Computed values

Compound, Space group, Theory, "Electrons per atom (filled shells, Rb 4p)", "Band centre from the Fermi level (filled shells, Rb 4p) [eV]", "Electrons per atom (filled shells, Ag 4d)", "Band centre from the Fermi level (filled shells, Ag 4d) [eV]", "Electrons per atom (filled shells, F 2p)", "Band centre from the Fermi level (filled shells, F 2p) [eV]"
rubidium silver fluoride Rb₄Ag₃F₁₀, #139, r2SCAN, 6.0, -9.34, 9.4, -2.90, 5.7, -3.60